Simulation summary

compound  space group  system  functional  result
HfZr2CrF12  R-3m  +1.2% biaxial strain in the (0001) plane  GGA-PBEsol  cell parameter a 5.953 Å; lattice constant c 28.03 Å; ρ 3.711 g/cm^3; average distance from each atom to its closest neighbor 2.021 Å; minimum first-shell coordination distance d_min of Cr 2.149 Å; longest Cr bond length in the first coordination shell 2.149 Å
Hf1 Pt1 S2 Se2  Imm2  -  GGA-PBE  cell volume per atom 23 A^3/atom